Calculated properties

| crystal | space group | system | functional | remark | result |
|---|---|---|---|---|---|
| Ga$_2$In$_3$P$_2$Sb$_3$ | R3m | under uniaxial strain of -0.5% in the [0001] direction | SevenNet-l3i5 (machine-learned potential) | - | energy relative to the unstrained cell 0.140 meV/atom; uniaxial stress, positive in tension -0.303 GPa |
| TiSi$_3$C$_4$ | P$\bar{4}$m2 | external pressure of 16 GPa | r²SCAN | doubtful: two programs disagree under PBEsol | mean lattice thermal conductivity at 300 K 143.1 W/(m K); lattice thermal conductivity across the c axis at 300 K 184.8 W/(m K); mean lattice thermal conductivity at 300 K with a single isotope of each element 163.1 W/(m K) |